DFT results

With PBEsol + defect scattering theory, we obtain for trigonal Pd$_2$Al$_3$ (P-3m1) (remark: not checked against measurements) a residual resistivity per at.% of excess Pd (dilute limit, with interstitial Pd as the compensating defect) of 11.2 μΩ cm and a residual resistivity per at.% of excess Al (dilute limit, with Al on Pd's site as the compensating defect) of 7.44 μΩ cm.